First-principles data

compound & system & method & remark & result \\
\hline
reaction MoHCp2* → MoCp2* + H* on Mo/Si-terminated tetragonal MoSi2(110) & - & optB88-vdW//rev-vdW-DF2 & the same calculation in rev-vdW-DF2 missed its lab check & reaction barrier measured from the adsorbed reactant 0.55 eV \\
0.25 ML O(hcp)/Ru(0001)-(2×2) & Hf atom (bonded to 10 C and 2 Cl, and to O of the surface) of intact adsorbed HfCp2Cl2, surface concentration Γ = 0.99 nm⁻² & r²SCAN+rVV10 & - & d_min(Hf–C) 2.46 angstrom; max. Hf-C bond distance 2.62 angstrom; d_min(Hf–Cl) 2.69 angstrom; max. Hf-Cl bond distance 2.70 angstrom; Hf(adsorbate)-O(surface) bond distance 2.13 angstrom; vertical distance above the highest heavy atom of the adsorbate-free surface 2.1 angstrom \\
loss of one H atom from adsorbed H₂O to the Al/Sc-terminated Al₃Sc(111) surface, leaving OH* and H* & - & rev-vdW-DF2 & this method missed its lab check & reaction barrier measured from the adsorbed reactant 0.69 eV; ETS − E(gas-phase reactant) -0.07 eV \\
Nb₂O₅ with an amorphous structure & reaction Nb-O + H2O → Nb-OH + H-O of one molecule with one Nb-O bond, for cleavage of one 1.86 Å bond chosen for its low transition- and final-state energies, with attack on Nb bound to 5 O and the leaving O bridging 2 Nb at 110° & r²SCAN+rVV10 & barely checked against measurements; a learned potential made the glass; other bonds change too; probably about 0.2 eV too low, to judge by coupled cluster on molecules; the search is unsure in glasses with a metal; the attacked bond doesn't fully break; counted from a lower form of the glass & ΔE‡ (relative to the separated gas molecule and glass) -0.42 eV \\